Computed values

Q: What does HSE06 hybrid DFT give for Sn4Fe4Ru3OsZr4 (space group P-43m, no. 215)?
A: The enthalpy of mixing ΔH_mix from the P-43m end members ZrRuFeSn and ZrOsFeSn is 3.944 meV per atom.